HfSiO4 [I41/amd], F on O's site next to Si on Hf's site, charge +2, spin 1/2, about C1 symmetry, nucleus: O with 1 Si at 1.67 Å and 1 Hf at 2.15 Å, with the most spin; r2SCAN on HSE06 geometries; quadrupole coupling eQVzz/h of ¹⁷O -10.0 MHz; net spin on the atom (in its Voronoi cell) 0.622 electrons
HfZrO4 [Pc], F on O's site next to Y on Hf's site, polar orthorhombic phase, Hf and Zr in alternate (001) planes, charge +1, spin 1/2, on the O site with 2 Hf and 1 Zr at a mean 2.11 Å, about C1 symmetry, nucleus: O with 2 Zr at 2.05 to 2.35 Å, 1 Hf at 2.14 Å and 1 O at 2.35 Å, 2.35 Å from the atom with the most spin; r2SCAN on HSE06 geometries (remark: a lower, rearranged state exists); quadrupole coupling eQVzz/h of ¹⁷O -5.03 MHz; net spin on the atom (in its Voronoi cell) 0.322 electrons